r2SCAN+rVV10 gives Ge4HfNi2V (space group P4mm, #99) a magnetization M of 0.21 Bohr magnetons per atom.
DFT-LDA predicts that rutile MoO2 (space group P4_2/mnm, #136) has a magnetization M of 0.39 Bohr magnetons per atom.
r2SCAN+rVV10 predicts that Co2LaSb2 (space group Fmmm, #69) has a magnetization M of 0.39 Bohr magnetons per atom.
DFT (PBEsol) predicts that MoO3Y (space group Pnma, #62) (uniaxially strained by +2.4% along [001]) (remark: not the ground state) has a magnetization M of 0.15 Bohr magnetons per atom.
SOGGA predicts that rutile O2V (space group P4_2/mnm, #136) (keeping the CrO2 lattice) has a magnetization M of 0.33 Bohr magnetons per atom.
DD-r2SCANH gives NiO2Zn (space group Pmmm, #47) a magnetization M of 0.00 Bohr magnetons per atom.
optB88-vdW predicts that ordered Pt4NiZn0.5Hg0.5 (space group I4/mmm, #139) has a magnetization M of 0.24 Bohr magnetons per atom.
r2SCAN+rVV10 gives Co2PtTi (space group P4/mmm, #123) ((001) plane strained biaxially by -2.25%) (remark: doubtful) a magnetization M of 0.47 Bohr magnetons per atom.
PBEsol+U gives BiNi2O7P (space group Cm, #8) (keeping the Ni2VPO7 lattice) a magnetization M of 0.36 Bohr magnetons per atom.
DFT (PBEsol) gives AlCuNiPt (space group Pmmm, #47) (keeping the AgPtCuAl lattice) a magnetization M of 0.00 Bohr magnetons per atom.
PBEsol+SOC gives Co2NiRu2 (space group P2/m, #10) ((001) plane strained biaxially by -2%) a magnetization M of 0.73 Bohr magnetons per atom.
DFT (PBEsol) predicts that C4Co4LuY3 (space group I-42m, #121) has a magnetization M of 0.11 Bohr magnetons per atom.
HSEsol gives Co4NbNi (space group F-43m, #216) a magnetization M of 1.13 Bohr magnetons per atom.
r2SCAN meta-GGA gives AgInMnTe3 (space group P1, #1) ((100) plane strained biaxially by -1.5%) a magnetization M of 0.00 Bohr magnetons per atom.
HSE06 hybrid DFT gives spinel GeNi2O4 (ε_biax = +2% in the (001) plane, all other strains zero) a magnetization M of 0.57 Bohr magnetons per atom.
PBEsol+SOC gives VSe2 (space group R3m) (at 2 GPa) a magnetization M of 0.26 Bohr magnetons per atom.
HSE06 hybrid DFT gives L12 MnZn3 (space group Pm-3m, #221) (remark: not the ground state) a magnetization M of 0.93 Bohr magnetons per atom.
DFT (PBEsol) gives Cd4MnSe2Te3 (space group Imm2) (remark: not the ground state) a magnetization M of 0.50 Bohr magnetons per atom.
DFT (PBEsol) gives FePbRuZr (space group F-43m, #216) (keeping the ZrRuFeSn lattice) a magnetization M of 0.00 Bohr magnetons per atom.
OFR2 gives Fe3VZr2 (space group R-3m, #166) (at 16 GPa) a magnetization M of 0.27 Bohr magnetons per atom.
DFT (PBEsol) gives FeMgPt2 (space group P4/mmm, #123) a magnetization M of 0.86 Bohr magnetons per atom.
r2SCAN meta-GGA gives F6GaInMn (space group P312, #149) ((0001) plane strained biaxially by +1.5%) a magnetization M of 0.56 Bohr magnetons per atom.
DFT-LDA gives FeIn2Si (space group P63/mmc) a magnetization M of 0.23 Bohr magnetons per atom.
AM05 predicts that F6NaRu (space group R-3, #148) has a magnetization M of 0.38 Bohr magnetons per atom.